Calculated properties

Formula; Space group; Case; Method; Remark; Conduction-band effective mass [m₀]
Li8SnPbO8; Amm2; -; rMGGAC; -; 0.60
Na2CdSnSSe3; Cm; -; DFT-PBEsol; -; 0.18
magnesium orthostannate; C2/m; -; DFT-PBEsol; -; 0.29
C3H2F6O4S2; P21; external pressure of 2 GPa; r2SCAN+D3(BJ); -; 3.39
α-Bi2SeO5; Aem2; +1.8% shear strain between [001] and [100]; r2SCAN+D3(BJ); -; 0.75
thiocarbamide; P21212; -; r2SCAN+D3(BJ); -; 1.16
C8H12S4; P-1; external pressure of 4.5 GPa; rVV10; doubtful: the cell isn't fully relaxed; 1.48
CsRb3Gd4S8; R-3m; -; DFT (r2SCAN); -; 0.53
C8H14O4; P1; external pressure of 1.5 GPa; PBEsol+D3; doubtful; 6.15
PbRuO3; P21/m; -; rVV10; doubtful; 3.20
Tl6OSe2; P-3m1; -; MVS; -; 0.18
InGaSSe; P63mc; -; vdW-DF-cx; -; 0.14